GGA-PBEsol gives Sr3AsBr3 in Pm-3m (remark: without LO-TO splitting) a top zone-centre optical mode of 150 cm⁻¹.